{"formula": "KNaBe₂F₆", "sg": "C2/c, #15", "xc": "r2SCAN + spin-orbit coupling", "spin-splitting energy ΔE (VB) [meV]": 0.00, "VB spin-splitting coefficient α [eV Å]": 0.00, "CB spin splitting [meV]": 0.00, "spin-splitting strength α in the conduction band [eV Å]": 0.00}
{"formula": "CsTlSiTe₂S", "sg": "C2/m, #12", "xc": "r2SCAN + spin-orbit coupling", "spin-splitting energy ΔE (VB) [meV]": 0.00, "VB spin-splitting coefficient α [eV Å]": 0.00, "CB spin splitting [meV]": 0.00, "spin-splitting strength α in the conduction band [eV Å]": 0.00}
{"formula": "C₈H₇NO₃S", "sg": "P2₁/m, #11", "xc": "r2SCAN + spin-orbit coupling", "spin-splitting energy ΔE (VB) [meV]": 0.00, "VB spin-splitting coefficient α [eV Å]": 0.00, "CB spin splitting [meV]": 0.00, "spin-splitting strength α in the conduction band [eV Å]": 0.00}
{"formula": "MgAgSb", "sg": "I-4c2", "xc": "r2SCAN + spin-orbit coupling", "spin-splitting energy ΔE (VB) [meV]": 22, "CB spin splitting [meV]": 0.00}
{"formula": "FrY2CuS4", "sg": "Cmcm", "xc": "r2SCAN + spin-orbit coupling", "spin-splitting energy ΔE (VB) [meV]": 0.00, "VB spin-splitting coefficient α [eV Å]": 0.00, "CB spin splitting [meV]": 0.00, "spin-splitting strength α in the conduction band [eV Å]": 0.00}
{"formula": "TaOAt₂", "sg": "C2/m, #12", "xc": "r2SCAN + spin-orbit coupling", "spin-splitting energy ΔE (VB) [meV]": 0.00, "VB spin-splitting coefficient α [eV Å]": 0.00, "CB spin splitting [meV]": 0.00, "spin-splitting strength α in the conduction band [eV Å]": 0.00}
{"formula": "PON", "sg": "Cc, #9", "xc": "r2SCAN + spin-orbit coupling", "spin-splitting energy ΔE (VB) [meV]": 0.00, "CB spin splitting [meV]": 0.00}
{"formula": "CsSrTaS₄", "sg": "P2₁/m, #11", "xc": "r2SCAN + spin-orbit coupling", "spin-splitting energy ΔE (VB) [meV]": 0.00, "VB spin-splitting coefficient α [eV Å]": 0.00, "CB spin splitting [meV]": 0.00, "spin-splitting strength α in the conduction band [eV Å]": 0.00}